DFT results

Compound  Symmetry  Case  Method  Remark  Result
monoclinic HfO2  P21/c, #14  arsenic replacing oxygen, O site surrounded by 4 Hf atoms averaging 2.20 Å away, m_tot(q = +4) = 1 μB, m_tot(q = +3) = 0 μB  HSE06  it has rearranged away from the named sites; one charge is never the lowest (negative U); an unsure charge correction; such values missed their lab check  reorganization energy in charge state +4, from the optimized geometry of charge state +3 0.89 eV; S (q = +4, from the q = +3 geometry) 24; effective vibrational energy ħΩ of the charge +4 state along the +4/+3 configuration coordinate 29 meV; reorganization energy in charge state +3, from the optimized geometry of charge state +4 0.93 eV; S (q = +3, from the q = +4 geometry) 25; effective vibrational energy ħΩ of the charge +3 state along the +4/+3 configuration coordinate 30 meV
wurtzite GaN  P63mc  interstitial H, charge +1  HSE06  rough, as an atom is too loosely held to be harmonic  on-site spring constant k_min of hydrogen in the most compliant direction 1.2 eV/Å²; on-site force constant of H along the intermediate principal axis 1.2 eV/Å²; on-site IFC of H (stiffest axis) 47.7 eV/Å²
dipolar dissociation (DD) channel e⁻ + WH2Cl4 → H⁻ + [WHCl4]⁺ + e⁻ (gas phase)  -  -  PBE0-D3(BJ)//ωB97X-D3(BJ)  not checked against measurements  thermodynamic energy threshold E_thr at 0 K 9.44 eV
K adsorbed on free-standing monolayer 1T-PtSe2  -  -  dielectric-dependent range-separated hybrid r2SCAN  depends on the cell's size; a charge is only barely stable; such values missed their lab check  transition level ε(0/-) measured from the VBM 2.46 eV; transition level ε(0/-) measured down from the CBM 0.01 eV; ε(0/-1) vs. vacuum -3.98 eV